Simulation summary

- IrB (space group P6_3/mmc): r²SCAN average interband contribution to Im(ε) in the 800–2500 nm range 26
- WFe4Ni (space group F-43m): r²SCAN shear modulus G 104 GPa, Young modulus 254 GPa, Poisson's ratio ν 0.22, density 10.8 g/cc, hydrostatic bulk modulus 154 GPa, universal anisotropic index 0.37
- Li3InPu3S8 (space group R-3m): r²SCAN μ_0M_s 0.49 T, spin polarization at E_F 100 %
- LaYB12 (space group Fm-3m): r²SCAN CIE L* 50, CIELAB red-green coordinate a* -12, CIELAB b* -16, C*_ab 20